DFT results

Calculations on Hg3BeMg2Te6 in P3m1, trigonal with MN15 yield a calculated band gap of 1.7 eV. With PET-OMat-S (machine-learned potential), we obtain for Ga3BP3Sb in Amm2, orthorhombic (in the Al3BP3Sb lattice) a lowest optical phonon at the zone centre (negative if imaginary) of 67.88 cm⁻¹. With DFT-r2SCAN, we obtain for ordered Sn0.25Si0.25Ge0.5 in P-4m2, tetragonal (biaxial ε∥ = -0.75%, (001) plane) an energy relative to the unstrained cell of 1.147 meV/atom and a mean in-plane stress, positive in tension of -0.904 GPa. Calculations on ordered Mg0.5Cd0.5S0.5Se0.5 in Pmm2, orthorhombic (+1.6% (010) biaxial strain, out-of-plane dimension fixed) with BEEF-vdW yield a calculated band gap of 1.6 eV.